When Au1 In2 Zr1 (#123) is calculated with LDA, the ΔEf is -0.46 eV atom⁻¹.
When C4 Mo1 Ta3 (#47) is calculated with r2SCAN, the calculated VBM–CBM gap is 0.00 eV.
We ran HSE12s on L12 MnNi3 (#221) (+0.8% biaxial strain in the (001) plane) (remark: doubtful: the cell isn't fully relaxed; without LO-TO splitting) and found that its maximum zone-center phonon frequency (no LO-TO splitting) is 275 cm⁻¹.
When Cs2 H6 K1 Ru1 (#225) is calculated with MACE-MPA-0 (machine-learned potential) (remark: without LO-TO splitting), the maximum zone-center phonon frequency (no LO-TO splitting) is 1763 cm⁻¹.
When Ag1 C1 N1 O1 (#11) (-1% biaxial strain in the (001) plane) is calculated with r2SCAN+D3(BJ), the longest N–neighbour distance in the first coordination sphere is 1.198 Å and the strain perpendicular to the (001) plane is 0.896 %.
We ran PBEsol on Br6 Cd1 Li2 Sn1 (#146) and found that its crystal density is 4.505 g/cm³, its average nearest-neighbour interatomic distance is 2.717 Å, its a is 6.961 Å, its c lattice constant is 19.09 Å and its ⟨dNN⟩ (Li site, 6-fold coordination) is 2.743 Å.
We ran vdW-DF3-opt2 on Ca1 Ga1 Sc1 (#129) and found that its volume is 25.3 A^3/atom.
When Ag1 N2 P1 (#122) (at 16 GPa) is calculated with PBEsol (remark: without LO-TO splitting), the maximum zone-center phonon frequency (no LO-TO splitting) is 1132 cm⁻¹.